Crystal, Space group, Theory, Frequency of the lowest Γ-point optical mode (negative values denote imaginary frequencies) [cm^-1]
titanium arsenide TiAs, "P-6m2, No. 187", MACE-MPA-0 (machine-learned potential), 190.5